First-principles data

compound & space group & functional & result \\
\hline
MgPd14Pt & P4/mmm & r²SCAN & volume per atom 15.0 Å^3/atom \\
CsH5P2O6 & C2/c & r²SCAN & mass per unit volume 2.62 g/cc \\